{"compound": "Cd2Mg3Te6Zn", "space_group": "#115", "method": "PET-OMat-S (machine-learned potential)", "formation energy [eV/atom]": -0.67}
{"compound": "BaRh2Sb2", "space_group": "I4/mmm", "method": "TM", "formation energy [eV/atom]": -0.70}
{"compound": "Y2ZnAl", "space_group": "P4/mmm", "method": "HSE06", "formation energy [eV/atom]": -0.47}
{"compound": "Ba4SiP", "space_group": "P4/mmm", "method": "GAM", "formation energy [eV/atom]": -0.12}
{"compound": "Ba2MgSe6SrZn2", "space_group": "#12", "method": "PET-OMat-S (machine-learned potential)", "formation energy [eV/atom]": -1.45}
{"compound": "Al6As5GaP2", "space_group": "#160", "method": "r²SCAN", "formation energy [eV/atom]": -0.63}
{"compound": "TiCuSi2", "space_group": "P4/nmm", "method": "MS-B86bl", "formation energy [eV/atom]": -0.41}
{"compound": "Ba2CN2I2", "space_group": "C2/m", "method": "r²SCAN", "formation energy [eV/atom]": -1.54}